Computed values

Calculations on KBr2 (C2/m) ((100)-plane biaxial strain: +4.5%) with r²SCAN yield a volume of 41.1 Å³/atom. With HSE06, we obtain for Rb2KPdCl6 (I4/m) a volume of 30.3 Å³/atom.